1. WSi3C4 in R3m: DFT-PBEsol density of states within about 0.2 eV of the Fermi level 0.224 states/eV per atom
2. ordered Rb0.5K0.5CO in Cmcm, #63, uniaxial strain ε = -1.5% along [010]: DD-r2SCANH calculated band gap 5.2 eV